DFT results

At the scalar-relativistic MP2 level, the Li–Hf pair (neutral atoms, isolated) (most stable electronic state found, E = 0 for the dissociated atoms) (remark: not checked against measurements; lacks spin-orbit coupling, which matters here) shows an interaction energy (0.7 Å apart) of 120.1 eV, an interaction energy (0.8 Å apart) of 75.60 eV, an interaction energy (0.9 Å apart) of 48.44 eV, an interaction energy (1 Å apart) of 31.23 eV, an interaction energy (1.1 Å apart) of 20.33 eV and an interaction energy (1.2 Å apart) of 13.51 eV.